DFT results

rev-vdW-DF2 gives gaseous Zr(C12H22N2Si2)2 (from the crystal with space group C2/c, 2 formula units per primitive cell) a permanent electric dipole moment (μ) of 0.32 D, a ⟨Zr–N⟩ of 2.082 Å and a ⟨Zr–C⟩ of 2.900 Å.
r2SCAN+rVV10 gives Pt-site Pd in free-standing 1T-PtSe2 single layer a charge state with the lowest formation energy at midgap EF of 0.00 e.
RPBE on rescaled rev-vdW-DF2 geometries gives substitutional Cl at the Ru site 1.3 Å below the Al-terminated RuAl(100) surface (remark: the same calculation in rev-vdW-DF2 missed its lab check on pure metals; metastable, as the impurity lies over 1 eV lower away from the site) a substitutional formation energy E_f (μ_Cl from gaseous HCl minus 1/2 H2, μ_Ru from bulk solid Ru) of 4.40 eV and an energy of the impurity at this site relative to the same kind of site 4.3 Å deep (negative means more stable here) of 0.51 eV.
rev-vdW-DF2 predicts that CHC adsorbed on Co/Si-terminated CoSi(100) precovered with 12.8 Si per nm² (1.17 nm² cell) has a Bader net charge Q_ads of -2.72 e, a ΔΦ (after minus before adsorption) of -0.09 eV and a largest harmonic frequency of the adsorbed species of 2943 1/cm.
PBEsol on HSE06 geometries gives substitutional Cr on the Si site in low quartz (SiO2) (charge 0, spin 1, about C2 symmetry, nucleus: Cr with 4 O at 1.74 Å, part of the defect and with the most spin) (remark: not checked against measurements) a ⁵³Cr quadrupole coupling constant of 2.20 MHz.
rev-vdW-DF2 gives the reaction 1/2 Mo3Si(s) + MoOCl4(g) → 2 MoCl2(s) + 1/2 SiO2(s) + 1/2 Mo(s) (remark: this method missed its lab check, putting depositions too far uphill) a ZPE-uncorrected reaction energy (electronic energies only) of -3.54 eV, a Gibbs reaction energy at 200 °C, all gases at 1 bar each of -2.34 eV, a Gibbs reaction energy at 300 °C, all gases at 1 bar each of -2.11 eV and a Gibbs reaction energy at 400 °C, all gases at 1 bar each of -1.88 eV.
ωB97M-V//ωB97X-D3(BJ) gives gaseous GaF2Br (name: bromodifluorogallium) a Ga 4s character of the excess-electron orbital in the relaxed anion of 41 %, a Ga 4p character of the excess-electron orbital in the relaxed anion of 20 %, a Br 4p character of the excess-electron orbital in the relaxed anion of 17 %, a F 2p character of the excess-electron orbital in the relaxed anion of 13 %, a fraction of the excess-electron orbital not spanned by the occupied free-atom shells at the anion equilibrium geometry of 8 % and an rms radius of the added electron's orbital at the anion equilibrium geometry of 2.0 Å.
optB88-vdW//rev-vdW-DF2 gives atomic H adsorbed on Si-terminated CoSi2(111) precovered with 4.0 (Cp) per nm² (in-plane cell area 1.49 nm²) (remark: the same calculation in rev-vdW-DF2 missed its lab check on clean surfaces; the clean surface's cell may differ in width) an adsorption energy difference from the bare surface (positive if weaker) of -0.11 eV.
PBEsol on r2SCAN+rVV10 geometries predicts that a free-standing (112) film of 8 cation layers cut from tetragonal (P42/nmc) ZrO2 (indexed on a 3.6 × 3.6 × 5.2 Å cell, with 2 H2O taken up on each face per 37 Å² cell) (remark: not checked against measurements) has a total energy of the corresponding bulk phase relative to the bulk m-phase (P21/c) of 78.7 meV per cation.
r2SCAN + a Boltzmann size-effect model gives V3B4 [Immm] ((110) top surface, current along [1-10], single crystal with fully diffuse surfaces) (remark: not checked against measurements; its bulk resistivity comes from a calculation that missed its lab check) a ρ_film (5 nm, 295 K) of 16.8 uOhm cm, a ρ_film (10 nm, 295 K) of 13.4 uOhm cm and a ρ_film (20 nm, 295 K) of 11.6 uOhm cm.
r2SCAN predicts that interstitial F in corundum (Al2O3) (net charge -1 e) has an on-site spring constant k_min of fluorine in the most compliant direction of 14.8 eV/Å², a middle eigenvalue of the on-site force-constant matrix of F of 14.8 eV/Å² and a F self-force constant along the stiffest principal axis of 29.4 eV/Å².
B2GP-PLYP-D3(BJ)//ωB97X-D3(BJ) predicts that the gas-phase dissociative ionization e⁻ + MoCp(allyl)(CO)2 → MoCp(allyl)(CO)⁺ + CO + 2 e⁻ (remark: not checked against measurements) has a thermodynamic threshold (T = 0 K) of 8.64 eV.
scalar-relativistic ωB97M-V gives an isolated neutral Kr–Ba atom pair (lowest state found, referenced to the free atoms) (remark: not checked against measurements) a potential energy of interaction with the atoms 0.35 Å apart of 7876.7 eV, a potential energy of interaction with the atoms 0.4 Å apart of 5398.7 eV, a potential energy of interaction with the atoms 0.45 Å apart of 3837.8 eV, a potential energy of interaction with the atoms 0.5 Å apart of 2834.2 eV, a potential energy of interaction with the atoms 0.6 Å apart of 1652.0 eV and a potential energy of interaction with the atoms 0.7 Å apart of 987.0 eV.
r2SCAN+rVV10 with PBEsol's Born charges and ε∞ predicts that rutile TiO2 with 4 Zr for Ti in 8 formula units (one quasi-random cell, stress-free, space group Cm, the ideal rutile cell's axes a ≤ b, single domain at 0 K and fixed strain) (remark: this method missed its lab check; the cell is polar, so this may be a frozen ferroelectric's response; its symmetry isn't settled; undoped rutile TiO2 comes out much too soft) has a dielectric constant along c between fields of ±1 MV/cm of 133, an induced polarization at 1 MV/cm in the stiffer direction along the c axis of 9.43 μC/cm2, a Wst at 1 MV/cm (along c, stiffer sense) of 4.39 J/cm³, an induced polarization at 1 MV/cm in the softer direction along the c axis of 13.88 μC/cm2 and a volumetric energy density stored on charging to 1 MV/cm along c with the softer bias polarity of 7.07 J/cm³.
rev-vdW-DF2 gives SiH(NMe2)3 adsorbed on TiN(111), with a full layer of O in the places of the next N (molecularly adsorbed at 1.08 per nm²) (remark: an idealized termination; at best metastable, as a reacted form is lower in r2SCAN+rVV10; a bond of the surface opens) a length of the shortest adsorbate-to-surface N-Ti bond of 2.28 Å.
r2SCAN+rVV10 predicts that the reaction N-H* + SiMe3(NEt2) → N-SiMe3* + HNEt2 (first ligand exchange) on β-Si3N4(0001) with 6.0 NH2 and 6.0 NH per nm² (1.50 nm² cell) (remark: not checked against measurements) has an adsorption energy before reaction (negative if bound) of -0.63 eV and an E(separated products) − E(separated reactants) of -0.43 eV.
rev-vdW-DF2//r2SCAN+rVV10 predicts that the reaction SiCl4(g) → SiCl3* + Cl* (dissociative adsorption) at the two atoms of one dimer (bare Si and bare Si) on otherwise Cl-covered Si(001)-2×1 (2.36 nm² cell) (remark: not checked against measurements) has a reactant adsorption energy (negative if bound) of -0.54 eV and an energy change on forming the product from the separated reactants of -1.98 eV.
r2SCAN+rVV10 predicts that one Ne atom in BPSG with an atomic ratio B:P:Si = 3:2:14 (modeled as Si28B6P4O75) (site of lowest insertion energy in one supercell, nearest atom of the unperturbed glass 2.86 Å from its center, tightest contact Ne–O 2.88 Å, thermal motion neglected) (remark: the glass is a bond-switching model) has a net atomic charge on Ne (Bader) of -0.01 e, a maximum atomic displacement of the glass of 0.02 Å and a strain energy stored in the glass of 0.00 eV.
rev-vdW-DF2 gives Co(CH2CHCH2)(CO)2/Co(0001) a shortest cobalt-cobalt bond from adsorbate to surface of 2.34 Å, a d(C_ads–Co_surf), shortest of 1.81 Å, a length of the longest Co-C bond within the adsorbed species of 2.36 Å, a longest C-C bond length in the adsorbate of 1.50 Å, a Co–O bond distance in the adsorbate of 2.04 Å and a length of the longest C-O bond within the adsorbed species of 1.24 Å.
HSE06 gives bismuth atom replacing sulfur in a free-standing 2H-WS2 monolayer (remark: a lower bound, as the guest's own compounds aren't counted; not checked against measurements) a neutral-state formation energy at W-rich chemical potentials, with solid bismuth as the Bi source of 1.68 eV and a neutral-state formation energy at S-rich chemical potentials, with solid bismuth as the Bi source of 3.05 eV.
ωB97M-V on a saddle from the learned potential OrbMol-v2 gives the silylation channel of the gas-phase RhCl(CO)2 + SiHCl3 reaction leading to Rh(SiCl3)(CO)2 + HCl (remark: not checked against measurements; DFT didn't confirm this saddle) a singlet transition-state energy without ZPE relative to the free reactants of 112.1 kJ mol⁻¹.
r2SCAN-D4//ωB97X-D3(BJ) gives the gas-phase abstraction Ti(N(CH3)2)4 + H → Ti(CH3NCH2)(N(CH3)2)3 + H2 (remark: the same calculation in ωB97M-V missed its lab check on activation energies) a 298 K activation enthalpy for the doublet channel measured from the separated-reactant asymptote of -22.8 kJ mol⁻¹.
PBEsol predicts that the vacancy in Mo [Im-3m] (in a larger periodic cell containing 250 sites) (remark: the same calculation in r2SCAN missed its lab check on diffusion in compounds, but not in pure metals) has a migration barrier of 1.26 eV.
scalar-relativistic MP2 predicts that an isolated pair of neutral Cl and Hf atoms (lowest electronic state found, head-on collision, by centre-of-mass energy) (remark: not checked against measurements; lacks spin-orbit coupling, which matters here) has a distance of closest approach at 1 eV of 1.712 Å, a distance of closest approach at 3 eV of 1.656 Å, a distance of closest approach at 10 eV of 1.522 Å, a distance of closest approach at 30 eV of 1.324 Å and a distance of closest approach at 100 eV of 1.055 Å.